{"compound": "BiZrRuO6", "space_group": "P312, trigonal", "method": "r2SCAN", "formation enthalpy [eV per atom]": -2.0}
{"compound": "Y4Fe2InGe4", "space_group": "C2/m, monoclinic", "method": "r2SCAN", "magnetic moment per atom [μB per atom]": 0.5}
{"compound": "CsCl-type IrAl", "method": "Meep, on r2SCAN", "wire-grid polarizer extinction ratio at 365 nm [dB]": 26.6, "optical transmission through the wire-grid polarizer (WGP) at 365 nm [%]": 66}
{"compound": "CaAuP(10-11) surface", "space_group": "P6_3/mmc, hexagonal", "method": "PBEsol", "surface formation energy [J m-2]": 0.9}
{"compound": "Fe2TiGa", "space_group": "Fm-3m", "method": "r2SCAN+DMFT at 600 K with a fixed double counting", "remark": "with mostly assumed scattering", "paramagnetic-state power factor at 600 K from dynamical mean-field theory [μW/(cm K²)]": 0.1, "paramagnetic DMFT electronic thermal conductivity at 600 K [W/mK]": 15.4}
{"compound": "RbLiZnS2(103) surface", "space_group": "I-4m2, tetragonal", "method": "r2SCAN+rVV10", "surface formation energy [J m-2]": 0.5}
{"compound": "Sr2Ti3O8", "space_group": "Cmmm, orthorhombic", "method": "r2SCANh", "calculated minimum direct band gap [eV]": 3.11, "calculated Eg^SOC [eV]": 2.78, "density ρ [g/cm^3]": 4.93, "energy above the convex hull of competing phases [meV atom⁻¹]": 41}
{"compound": "Sb3O4Cl", "space_group": "P2/c", "method": "r2SCAN+rVV10", "magnetic moment per atom [μB per atom]": 0.0}
{"compound": "RuVO4", "space_group": "Cmmm, orthorhombic", "system": "double counting: following, bands: r2scan, kelvin: 600, wavelength: 633", "method": "r2SCAN+DMFT at 600 K with no U on the anions", "paramagnetic gap from the DMFT optics calculation [eV]": 0.0, "reflectivity at 633 nm (DMFT) [%]": 36, "DMFT-calculated linear absorption coefficient for 633 nm light [per μm]": 37.5, "ratio of DMFT to DFT optical spectral weight up to 0.5 eV [%]": 59, "solar absorptivity of the planar metal surface from dynamical mean-field theory [%]": 62, "T_vis of a 10 nm film from DMFT [%]": 58.7}
{"compound": "LaLuS3", "space_group": "Pnma, orthorhombic", "method": "r2SCAN", "calculated band gap Eg [eV]": 2.6}
{"compound": "CsPtHg3", "space_group": "Pm-3m, cubic", "method": "the Boltzmann equation for a metal (on r2SCAN's electron-phonon coupling, with PBEsol's spin-orbit correction)", "electron λ_mfp (300 K, r2SCAN, any SOC correction applied) [nm]": 10.9, "resistivity due to electron-phonon scattering at 300 K [micro-ohm cm]": 22.26, "line resistivity at 8 nm linewidth and 300 K (square cross-section, r2SCAN with any spin-orbit coupling correction) [micro-ohm cm]": 35.2, "Drude relaxation time at 300 K (r2SCAN, with any spin-orbit correction) [fs]": 9.6, "ρ_max/ρ_min over directions (r2SCAN, SOC-corrected where applicable)": 1.00, "ρph(300 K) along the best-conducting direction (r2SCAN, SOC-corrected where applicable) [micro-ohm cm]": 22.26}
{"compound": "SrCaCr(PO4)2", "space_group": "P-1", "method": "r2SCAN+U", "density ρ [g/cm^3]": 3.73, "energy above the convex hull of competing phases [meV atom⁻¹]": 34}
{"compound": "MnWO4", "space_group": "P2/c", "method": "r2SCAN+U, with HSE06's ε∞", "wavenumber of the highest vibrational mode at the Brillouin zone center with TO–LO splitting [cm^-1]": 887, "largest principal refractive index": 2.25}
{"compound": "Cd5Al2Te8(001) surface", "space_group": "I-4m2, tetragonal", "method": "r2SCAN", "surface formation energy [J m-2]": 0.3}
{"compound": "Ag2CdSnSeS3", "space_group": "Cm", "method": "DD-r2SCANH with spin-orbit coupling", "calculated band gap Eg [eV]": 1.3}
{"compound": "Hf2ZrN4", "space_group": "Pnma", "method": "r2SCAN", "formation enthalpy [eV per atom]": -1.8}